With DFT-PBE, we obtain for HfTiO4 in I-4m2 (1 + 1 superlattice) a mean electronic relative permittivity of 5.387. With DFT-PBEsol, we obtain for NaAgCl2 in P4/mmm (1 + 1 superlattice) a mean electronic relative permittivity of 4.022 and a long-wavelength refractive index (mean over directions) of 2.006.